At the r²SCAN molecular dynamics level, the recoil ejection of H from the surface of initially clean W(110) surface with H at a coverage of 1.2 × 10¹⁴ cm⁻² (kick along the outward normal to the H atom, which has 3 H-W bonds to the surface and is outermost, 0.85 nm² cell at 0 K) (remark: not checked against measurements) shows an estimated outward translational energy of the desorbed H atom after a recoil of 3.276 eV of 0.08 eV and an estimated outward translational energy of the desorbed H atom after a recoil of 4.728 eV of 1.55 eV.
According to ωB97M(2) with measured sublimation enthalpies, the reaction Ru(CH2CHCHCH2)(PhEt)(g) + 4 CH3OH(g) → Ru(s) + 6 C2H4(g) + 4 HCHO(g) (PhEt: ethylbenzene) (remark: the same calculation in ωB97M-V missed its lab check) has a reaction enthalpy at 298 K of 5.62 eV.
At the r2SCAN level, Bi replacing N (BiN) in tantalum nitride Ta$_4$N$_5$ [#87] (the lowest of the inequivalent sites) shows a Bi Bader charge of 0.35 e, a Bi magnetic moment of 0 μB, a defect relaxation volume of 15.0 Å3, a d$_{min}$(Bi-N) of 2.40 angstrom and a d$_{min}$(Bi-Ta) of 2.75 angstrom.
At the HSE06 ΔSCF level, a Ga atom (bonded to 4 O at 1.83 to 1.90 Å; 3.0 Å from the defect's centre; 3.5 Å into the amorphous InGaZn4O7 from the interface) at an O vacancy (charge +2; 1.0 Å into the amorphous InGaZn4O7 from the interface) in a stack of a-Al$_2$O$_3$/a-InGaZn$_4$O$_7$ stack (remark: atoms' shifts narrowly missed their lab check; one small model of the interface; includes a wider rearrangement of the stack) shows a Ga 2p chemical shift from the average binding energy in the bulk-like region of the amorphous InGaZn$_4$O$_7$ in the absence of the defect of 0.29 eV.
According to HSE06 on r²SCAN geometries, an O atom (bonded to 3 In; 3.91 Å from the defect) at interstitial H (charge -1; as H on metal; nearest metals In at 1.8 Å, In at 2.2 Å, In at 2.8 Å, In at 3.0 Å and In at 3.3 Å) in non-crystalline In-Zn oxide of metal composition In:Zn = 5:1 (remark: such values missed their lab check; a learned potential made the glass; the structure isn't a minimum in HSE06; usually not the lowest form at this charge) has a ¹⁷O quadrupolar coupling constant C_Q of 5.15 MHz.
At the r2SCAN level, an O atom (bonded to 3 In at 2.04 to 2.05 Å) in non-crystalline In-Ga oxide of metal composition In:Ga = 2:1 (defect-free, quenched sample 7) (remark: such values missed their lab check; a learned potential made the glass) shows a ¹⁷O quadrupolar coupling constant C_Q of 5.41 MHz and an EFG tensor asymmetry of 0.24.
At the PBEsol on r²SCAN geometries level, Bi diffusing by the vacancy mechanism in Ir [#225] (on Ir's site, paired with a vacancy of Ir) (remark: not checked against measurements) shows an activation energy for migration in three dimensions of 2.84 eV, a peak energy of the highest impurity–vacancy exchange step, measured from the most strongly bound impurity–vacancy pair of 0.64 eV and a solute–vacancy binding enthalpy at 0 K (positive when the pair is bound) of 0.88 eV.
According to CCSD(T)//ωB97X-D3(BJ), gaseous AuBr3 (name: gold tribromide) has an EA_adiab of 4.38 eV.
At the r2SCAN level, Mg replacing Ga neighboring S replacing O (MgGa–SO) in beta-Ga$_2$O$_3$ [#12] (charge +1, on the Ga site with 6 O at 1.94 to 2.07 Å and the O site with 3 Ga at 1.84 to 1.94 Å, atom: O with 1 S at 1.70 Å and 2 Ga at 1.96 to 2.18 Å, 1.7 Å from the defect) shows a ground-state q$_{Bader}$(O) of -1.17 e and a Δq$_{Bader}$(O) relative to the pristine bulk of 0.13 e.
At the r2SCAN level, Na_Zn at the ISF on the (111) plane in zinc sulfide ZnS [#216] (charge -1) (remark: not checked against measurements) shows a dopant segregation energy at the site closest to the fault plane, taken from the side of the polar fault with the lower dopant energy, negative values meaning segregation is favored of -0.038 eV.
According to RPBE, intermetallic TaAl$_3$ [#139] (D022 structure, under a constant hydrostatic pressure of 8 GPa, in shear on (001) along [010], other stresses relaxed, stress and strain counted from the hydrostatic state) has a true shear stress at a shear strain of 21% of 18.5 GPa.
According to scalar-relativistic r²SCAN, an isolated neutral La–Pb atom pair (lowest electronic state found, relative to the separate atoms) (remark: not checked against measurements; r2SCAN's free La atom has a configuration that isn't the lowest in CCSD(T); lacks spin-orbit coupling, which matters here) has an interatomic potential energy U(r) at r = 1.2 Å of 165.8 eV, an interatomic potential energy U(r) at r = 1.3 Å of 112.9 eV, an interatomic potential energy U(r) at r = 1.4 Å of 77.96 eV, an interatomic potential energy U(r) at r = 1.5 Å of 54.16 eV, an interatomic potential energy U(r) at r = 1.6 Å of 37.53 eV and an interatomic potential energy U(r) at r = 1.8 Å of 17.27 eV.
At the ωB97M-V/C-PCM//B3LYP-D4 level, Si–O bond cleavage in Si(OSiH$_3$)(OH)$_2$-OSiH$_3$ (a cluster model of SiO$_2$) by HF$_2$⁻ in aqueous solution (4 further explicit waters, etchant at 1 mol/L, associative path) (remark: this method missed its lab check; the change with temperature is unreliable) shows a log10(k$_{Eyring}$/s⁻¹) per bond at 80 °C with 1 mol/L etchant of 3.7.
According to PBEsol on HSE06 geometries, Si replacing Ge neighboring Y replacing Ge (SiGe–YGe) in α-quartz GeO$_2$ [#152] (charge 0, spin 1/2, about C1 symmetry, nucleus: Si with 4 O at 1.58 to 1.64 Å, part of the defect, 3.66 Å from the atom with the most spin) (remark: a lower, rearranged state exists; the isotropic part lacks core polarization) has an isotropic part of the ²⁹Si hyperfine tensor of 1.87 MHz and an anisotropic ²⁹Si hyperfine constant b (A∥ = a + 2b) of -0.26 MHz.
At the LAK on r²SCAN geometries level, an O atom (bonded to 1 Ga and 3 Zn; 3.15 Å from the defect) at an O vacancy holding one H (charge +1; as H on metal; the missing O was bonded to 4 Zn; nearest metals Zn at 1.9 Å, Zn at 2.0 Å, Zn at 2.0 Å, Zn at 2.4 Å and Zn at 3.1 Å) in amorphous Ga-Zn oxide (Ga:Zn = 1:5) (remark: such values missed their lab check; a learned potential made the glass) shows a ¹⁷O quadrupolar coupling constant C_Q of -2.14 MHz.
At the ωB97X-D3(BJ) level, gas-phase GeH$_4$ activation by MoCl$_4$ through oxidative addition to yield MoH(GeH$_3$)Cl$_4$ shows a q$_{Hirshfeld}$(Mo) in the first reactant of 0.61 e, a d(Ge–H) of the reacting bond in the second reactant of 1.53 angstrom, a MBO(Ge–H) for the reacting bond in the second reactant of 0.96 and a net atomic charge of Ge in the second reactant from Hirshfeld analysis of 0.24 e.